Task: estimate the r²SCAN result for an O vacancy with added F near the interface of amorphous Al2O3 on amorphous InGaZnO4 (2.5 Å into the amorphous InGaZnO4 from interface 2) (remark: one site in one model; a nearby site is lower; a lower state of another sort isn't counted; a lower structure may be missing; not checked against measurements).
Answer: binding energy relative to interstitial F 6.3 Å into amorphous InGaZnO₄, bound positive, Fermi level at the amorphous InGaZnO₄ valence band edge 1.69 eV